Computed values

[rev-vdW-DF2] the reaction H2* → 2 H* on Ru(0001) precovered with 1.9 dmbd per nm², 1.59 nm² cell, dmbd: 2,3-dimethylbutadiene (remark: this method missed its lab check on clean surfaces' barriers; an adsorbed state may be short-lived): activation barrier from the adsorbed reactant = 0.00 eV
[RPBE//rev-vdW-DF2] the reaction Al(CH3)(Cp)* → Al(CH3)* + (Cp)* on Al/Ir-terminated IrAl(110): activation barrier from the adsorbed reactant = 0.34 eV
[optB88-vdW//rev-vdW-DF2] Ru(cyclo[C(CHCH3)CHCHCHCH])* → Ru* + cyclo[C(CHCH3)CHCHCHCH]* on Al-terminated RuAl(100) (remark: the same calculation in rev-vdW-DF2 missed its lab check; DFT didn't follow the whole path; the saddle is mainly another motion than the bond's breaking): activation barrier from the adsorbed reactant = 1.05 eV
[optB88-vdW//rev-vdW-DF2] surface reaction AlCl2_ads → AlCl_ads + Cl_ads on single-crystal Rh(111) (remark: the same calculation in rev-vdW-DF2 missed its lab check): activation barrier from the adsorbed reactant = 0.20 eV